A (011)-oriented surface of orthorhombic Cs$_2$BaIr (Cmcm) was studied in r2SCAN+rVV10, where its E$_{vac}$ − E$_F$ equals 1.93 eV.
The (101) surface of LaRhC (P42/mmc) was studied in DFT-r2SCAN, where its E$_{vac}$ − E$_F$ equals 2.76 eV.
Within DFT-r2SCAN, the (10-12) surface of hexagonal WSi2 (P6222) is found to have an E$_{vac}$ − E$_F$ of 4.78 eV. Measurements on WSi2 (I4/mmm) find a work function of 4.62 eV.
A (001)-oriented surface of orthorhombic CaMg$_2$Rh (Pnma) was studied in DFT-r2SCAN, where its E$_{vac}$ − E$_F$ equals 3.26 eV.
A (111)-oriented surface of rock-salt indium monotelluride was studied in DFT-r2SCAN, where its E$_{vac}$ − E$_F$ equals 4.09 eV.
Within DFT-r2SCAN, a (101)-oriented surface of tetragonal LaNiN (P4$_2$/mmc) (non-spin-polarized) is found to have an E$_{vac}$ − E$_F$ of 2.27 eV.
The (301) surface of Mg2ZnGa4 (I4/mmm) was studied in DFT-r2SCAN, where its E$_{vac}$ − E$_F$ equals 4.05 eV.
A (111)-oriented surface of tetragonal Pd$_4$ZnAl$_3$ (P4/mmm) was studied in DFT-r2SCAN, where its E$_{vac}$ − E$_F$ equals 4.64 eV.
A (30$\bar{3}$2)-oriented surface of hexagonal MgRhIn (P$\bar{6}$2m) was studied in DFT-r2SCAN, where its E$_{vac}$ − E$_F$ equals 4.09 eV.
Within DFT-r2SCAN, a (001)-oriented surface of orthorhombic Hf$_2$TaPt$_6$ (Cmcm) is found to have an E$_{vac}$ − E$_F$ of 4.55 eV.
A (121)-oriented surface of orthorhombic Mg$_2$Re$_4$Si$_5$ (Ibam) was studied in DFT-r2SCAN, where its E$_{vac}$ − E$_F$ equals 4.14 eV.
Within DFT-r2SCAN, the (110) surface of AgHg3 (Pm-3m) is found to have an E$_{vac}$ − E$_F$ of 4.47 eV.
Within DFT-r2SCAN, a (110)-oriented surface of tetragonal Ag$_3$In$_8$Ga (P422) is found to have an E$_{vac}$ − E$_F$ of 4.15 eV.
A (11$\bar{2}$0)-oriented surface of trigonal TiNb$_5$ (P$\bar{3}$m1) was studied in r2SCAN+rVV10, where its E$_{vac}$ − E$_F$ equals 4.63 eV.
Within DFT-r2SCAN, the (101) surface of TaNiIr (Pnma) (no spin) is found to have an E$_{vac}$ − E$_F$ of 4.53 eV.
A (130)-oriented surface of orthorhombic Cu$_3$Pt$_6$SiB$_3$S$_{14}$ (P222$_1$) was studied in DFT-PBEsol, where its E$_{vac}$ − E$_F$ equals 5.64 eV.